DFT-HSE06 predicts that Pt substituting for Al (Pt_Al) in wurtzite aluminium nitride (charge -1, spin 1, about Cs symmetry, nucleus: N with 4 Al at 1.90 to 1.91 Å, 3.05 Å from the atom with the most spin) has a principal ¹⁴N hyperfine value (smallest in size) of 5.41 MHz, a principal ¹⁴N hyperfine value (middle in size) of 5.53 MHz, a principal ¹⁴N hyperfine value (largest in size) of 8.55 MHz and a core-polarization part of the isotropic ¹⁴N hyperfine coupling of -0.87 MHz.